When interstitial O in amorphous HfO2 (mean over sites) is calculated with hybrid DFT (HSE06) (remark: this method missed its lab check; a learned potential made the glass), the vertical level above valence band (charge +1 to 0) is 2.68 eV, the vertical level below conduction band (charge +1 to 0) is 2.98 eV, the vertical level above valence band (charge -1 to -2) is 3.25 eV, the vertical level below conduction band (charge -1 to -2) is 2.36 eV, the vertical level above valence band (charge -2 to -1) is 0.29 eV and the vertical level below conduction band (charge -2 to -1) is 5.37 eV.

We ran hybrid DFT (HSE06) on Fe on Si's site in amorphous Si4O5N2 (mean over sites) (remark: this method missed its lab check in oxides; a learned potential made the glass; HSE06 spreads holes too much in silica; only 2 of 6 sites gave a value) and found that its vertical level above valence band (charge +1 to 0) is 1.09 eV, its vertical level below conduction band (charge +1 to 0) is 4.68 eV, its vertical level above valence band (charge -1 to 0) is 0.51 eV and its vertical level below conduction band (charge -1 to 0) is 5.27 eV.

When interstitial Cl (Cl_i) in W25O75 glass (site-averaged) is calculated with hybrid DFT (HSE06) (remark: this method missed its lab check; a learned potential made the glass; only 2 of 6 sites gave a value), the vertical level above valence band (charge 0 to +1) is -0.54 eV and the vertical level below conduction band (charge 0 to +1) is 4.30 eV.

When a Si substitutional on O (Si_O) in In40O60 glass (site-averaged) is calculated with hybrid DFT (HSE06) (remark: this method missed its lab check; a learned potential made the glass; only 1 of 5 sites gave a value), the vertical level above valence band (charge -2 to -1) is 1.57 eV and the vertical level below conduction band (charge -2 to -1) is 0.63 eV.

We ran hybrid DFT (HSE06) on a Cl substitutional on O (Cl_O) in La20Al20O60 glass (site-averaged) (remark: this method missed its lab check; a learned potential made the glass; only 3 of 6 sites gave a value) and found that its vertical level above valence band (charge -1 to 0) is 2.37 eV and its vertical level below conduction band (charge -1 to 0) is 2.88 eV.

When a Sr substitutional on Si (Sr_Si) in Si42.86N57.14 glass (site-averaged) is calculated with hybrid DFT (HSE06) (remark: this method missed its lab check in oxides; a learned potential made the glass; only 2 of 6 sites gave a value), the vertical level above valence band (charge -2 to -1) is 0.52 eV and the vertical level below conduction band (charge -2 to -1) is 3.64 eV.

We ran hybrid DFT (HSE06) on interstitial B (B_i) in Zr33.33O66.67 glass (site-averaged) (remark: this method missed its lab check; a learned potential made the glass) and found that its vertical level above valence band (charge +1 to +2) is 2.03 eV and its vertical level below conduction band (charge +1 to +2) is 3.14 eV.

We ran hybrid DFT (HSE06) on interstitial Cl (Cl_i) in Al28.57Mg14.29O57.14 glass (site-averaged) (remark: this method missed its lab check; a learned potential made the glass) and found that its vertical level above valence band (charge 0 to -1) is 3.59 eV and its vertical level below conduction band (charge 0 to -1) is 1.63 eV.

When an Ir substitutional on Al (Ir_Al) in Al25Hf12.5O62.5 glass (site-averaged) is calculated with hybrid DFT (HSE06) (remark: this method missed its lab check; a learned potential made the glass), the vertical level above valence band (charge -1 to -2) is 5.21 eV, the vertical level below conduction band (charge -1 to -2) is 0.52 eV, the vertical level above valence band (charge -2 to -1) is 2.43 eV and the vertical level below conduction band (charge -2 to -1) is 3.30 eV.

We ran hybrid DFT (HSE06) on a Zr substitutional on Hf (Zr_Hf) in Hf18.18Si18.18N18.18O45.45 glass (site-averaged) (remark: this method missed its lab check in oxides; a learned potential made the glass; only 1 of 6 sites gave a value) and found that its vertical level above valence band (charge 0 to -1) is 4.48 eV and its vertical level below conduction band (charge 0 to -1) is -0.17 eV.

When a vanadium substitutional on Zr in Zr16.67Si16.67O66.67 glass (site-averaged) is calculated with hybrid DFT (HSE06) (remark: this method missed its lab check; a learned potential made the glass), the vertical level above valence band (charge -1 to 0) is 1.75 eV, the vertical level below conduction band (charge -1 to 0) is 3.81 eV, the vertical level above valence band (charge -2 to -1) is 3.64 eV and the vertical level below conduction band (charge -2 to -1) is 1.93 eV.

We ran hybrid DFT (HSE06) on a S substitutional on Si (S_Si) in Si33.33O66.67 glass (site-averaged) (remark: this method missed its lab check; a learned potential made the glass; HSE06 spreads holes too much in silica; only 1 of 6 sites gave a value) and found that its vertical level above valence band (charge +2 to +1) is 6.07 eV, its vertical level below conduction band (charge +2 to +1) is 1.41 eV, its vertical level above valence band (charge 0 to -1) is 8.20 eV and its vertical level below conduction band (charge 0 to -1) is -0.69 eV.

We ran hybrid DFT (HSE06) on a Ti substitutional on Hf (Ti_Hf) in La18.18Hf18.18O63.64 glass (site-averaged) (remark: this method missed its lab check; a learned potential made the glass; only 3 of 6 sites gave a value) and found that its vertical level above valence band (charge -2 to -1) is 3.86 eV and its vertical level below conduction band (charge -2 to -1) is 1.52 eV.

We ran hybrid DFT (HSE06) on an Au substitutional on La (Au_La) in La40O60 glass (site-averaged) (remark: this method missed its lab check; a learned potential made the glass; only 1 of 5 sites gave a value) and found that its vertical level above valence band (charge 0 to +1) is -0.16 eV and its vertical level below conduction band (charge 0 to +1) is 4.82 eV.

When F on N's site in amorphous Al3O3N (mean over sites) is calculated with hybrid DFT (HSE06) (remark: this method missed its lab check in oxides; a learned potential made the glass; only 1 of 6 sites gave a value), the vertical level above valence band (charge +1 to +2) is 0.75 eV, the vertical level below conduction band (charge +1 to +2) is 4.15 eV, the vertical level above valence band (charge +1 to 0) is 4.49 eV and the vertical level below conduction band (charge +1 to 0) is 0.41 eV.

When interstitial Ni (Ni_i) in Al40O60 glass (site-averaged) is calculated with hybrid DFT (HSE06) (remark: this method missed its lab check; a learned potential made the glass), the vertical level above valence band (charge +3 to +2) is 1.40 eV, the vertical level below conduction band (charge +3 to +2) is 4.02 eV, the vertical level above valence band (charge +2 to +1) is 4.06 eV, the vertical level below conduction band (charge +2 to +1) is 1.40 eV, the vertical level above valence band (charge +1 to +2) is 0.87 eV and the vertical level below conduction band (charge +1 to +2) is 4.59 eV.